Computed values

Crystal  Space group  Functional  Result
rhombohedral MgSnSe₂  R3̄m  PET-OMAD-S (machine-learned potential)  Voigt–Reuss–Hill shear modulus 27.59 GPa; E_Hill 71.22 GPa; stiffness matrix element C11 89.11 GPa; stiffness matrix element C12 34.27 GPa; stiffness matrix element C13 45.24 GPa; stiffness matrix element C33 82.74 GPa
orthorhombic RaMg₂TeS₂  Immm  PET-MAD-S 1.6 (machine-learned potential)  Voigt–Reuss–Hill shear modulus 23.71 GPa; E_Hill 60.64 GPa; Poisson's ratio (Voigt–Reuss–Hill average) 0.279; longitudinal sound speed in the polycrystalline material 4.053 km/s; speed of sound (shear waves, polycrystal) 2.245 km/s; Debye temperature derived from elastic moduli 246.9 K
CsIF6  R-3m  DFT (PBEsol)  Voigt–Reuss–Hill shear modulus 5.34 GPa; E_Hill 13.91 GPa; stiffness matrix element C11 23.66 GPa; stiffness matrix element C12 9.77 GPa; stiffness matrix element C13 4.89 GPa
tetragonal ordered In₀.₂₅Ga₀.₅Al₀.₂₅Sb  P4̄2m  DFT (PBEsol)  Voigt–Reuss–Hill shear modulus 25.95 GPa; E_Hill 66.08 GPa; stiffness matrix element C11 72.60 GPa; stiffness matrix element C12 35.98 GPa; stiffness matrix element C13 36.53 GPa; stiffness matrix element C33 74.51 GPa
cubic BaSrCuAg  F4̄3m  PET-OMat-S (machine-learned potential)  Voigt–Reuss–Hill shear modulus 10.58 GPa; E_Hill 27.97 GPa; stiffness matrix element C11 40.17 GPa; stiffness matrix element C12 19.24 GPa; stiffness matrix element C44 10.66 GPa; Poisson's ratio (Voigt–Reuss–Hill average) 0.322
tetragonal Y₃Pd₂Ga  P4/mmm  PET-OMat-S (machine-learned potential)  Voigt–Reuss–Hill shear modulus 33.06 GPa; E_Hill 86.89 GPa; stiffness matrix element C11 118.6 GPa; stiffness matrix element C12 57.11 GPa; stiffness matrix element C13 58.27 GPa; stiffness matrix element C33 116.2 GPa
rhombohedral ordered SrS₀.₅Se₀.₅  R3̄m  PET-OMAD-S (machine-learned potential)  Voigt–Reuss–Hill shear modulus 29.48 GPa; E_Hill 73.57 GPa; stiffness matrix element C11 85.24 GPa; stiffness matrix element C12 26.21 GPa; stiffness matrix element C13 34.15 GPa; stiffness matrix element C33 78.13 GPa
orthorhombic Ga₂AlSbAs₂  C222  PET-MAD-S 1.6 (machine-learned potential)  Voigt–Reuss–Hill shear modulus 23.81 GPa; E_Hill 63.64 GPa; maximum zone-centre phonon frequency ω_max of the modelled cell 270.3 cm-1; Poisson's ratio (Voigt–Reuss–Hill average) 0.337; longitudinal sound speed in the polycrystalline material 4.023 km/s; speed of sound (shear waves, polycrystal) 1.996 km/s